DFT results

* Ag1 Pt4 (10-11) surface [R-3m, rhombohedral], slab thickness = 7.2 Å: EAM (force field) surface energy γ 2.17 J/m^2
* Bi2 Pd4 Sb2 Sr3 [P-3m1, trigonal], point defect Pb$_{\mathrm{Bi}}$, on 1 of 8 sublattice sites: DFT-HSE06 substitutional energy -0.08 eV
* Mn1 Ni1 S4 [Imma, orthorhombic], point defect N$_{\mathrm{S}}$ (next to 2 Mn and 1 Ni), dopant: N, 12.5%: HISS (remark: not the ground state) DOS within ~0.4 eV of E$_F$ 0.141 states/eV per atom, spin polarisation of the electronic states near the Fermi level 99.72 %, M$_{tot}$ per cell 5 μ_B
* Al3 B1 Ga2 N6 [R3, rhombohedral], point defect Hg$_{\mathrm{Ga}}$ (site 2 of 2), on 1 of 8 sublattice sites: DFT-r2SCAN calculated maximum gap around the Fermi energy 3.005 eV, calculated energy of the lowest unoccupied state relative to the highest occupied state 0.000 eV
* Cd4Hg3ZnS8 [Pm], neutral Hg-on-Cd antisite (site 3 of 4), 32-atom cell, from the pure elements: r²SCAN+SOC (remark: doubtful: it includes the strain energy of another functional's geometry) formation energy E$_f$ 1.15 eV
* La2AlSi [Amm2]: PET-OMAD-S (machine-learned potential) bulk modulus K 59 GPa
* VPt3 [Pm-3m], (311) surface, 4.7 Å film: PET-OMat-S (machine-learned potential) surface energy γ 1.84 J/m^2
* Al2 As4 Ga3 P1 (010) surface [Cm, monoclinic], slab thickness = 8.0 Å: DFT-HSE06 conduction band minimum below the vacuum level 3.90 eV
* Ge1 Si2 Ti2 V1 [Cmmm, orthorhombic]: DFT-r2SCAN unit-cell edge length a 3.549 Å, length of lattice vector b 4.313 Å, lattice parameter c 11.21 Å, density 5.333 g/cm³, nearest-neighbor distance averaged over all atoms 2.549 Å, shortest interatomic contact 2.493 Å
* Ag5Cu [Cm], (010) surface, 7.1 Å film: DFT-HSE06 (remark: doubtful) DOS within ~0.2 eV of E$_F$ 0.245 states/eV per atom
* Ti1 W3 (110) surface [Fm-3m, cubic], slab thickness = 4.4 Å: DFT-r2SCAN surface energy γ 3.04 J/m^2
* As1 Au1 O3 (100) surface [C2/m, monoclinic], slab thickness = 4.8 Å: DFT-r2SCAN calculated minimum direct band gap 1.469 eV